{"formula": "HfO2 (hafnium oxide)", "sg": "P3_121, #152", "xc": "SCAN", "remark": "doubtful: it includes the strain energy of another functional's geometry", "energy difference ΔE vs. the rutile-type polymorph [meV per atom]": 358.0}